| Formula | Symmetry | Case | Theory | Result |
|---|---|---|---|---|
| V3W2Mo3 | Immm | (100) facet, 7.7 Å thick | vdW-DF3-opt2 | theoretical band gap 0.00 eV |
| SrAl | Cmcm | neutral O interstitial, 32-atom cell | DFT-PBEsol | near-Fermi-level density of states (DOS, window half-width ≈ 0.4 eV) 0.685 states/eV per atom |
| Fe3Co2Pt7Ni2 | P4/mmm | - | DFT-PBEsol | elastic stiffness c13 182.6 GPa; elastic stiffness c33 343.8 GPa; elastic stiffness c44 136.5 GPa; maximum local spin moment 2.891 μ_B; Voigt-Reuss-Hill Poisson ratio ν_VRH 0.296 |
| W2TiMoS8 | Pmm2 | - | rev-vdW-DF2 | near-Fermi-level density of states (DOS, window half-width ≈ 0.4 eV) 0.286 states/eV per atom |